low cristobalite (SiO2), (110) in-plane biaxial strain of +3%, no out-of-plane cell relaxation | GGA-PBEsol | calculated bandgap energy 6.1 eV [observed: unstrained SiO2 (phase not stated): band gap = 9.0 eV (300 K)]
Cu2CdSiSe4 in I-4, #82, +2.4% (001) biaxial strain | GGA-PBE | calculated bandgap energy 0.5 eV
Ti3V2N5 in R-3m, at 5 GPa | TPSS | calculated bandgap energy 0.0 eV
TiGeO4 in P-421m, #113, (001) in-plane biaxial strain of -2.25%, no out-of-plane cell relaxation | PBE0 | calculated bandgap energy 4.0 eV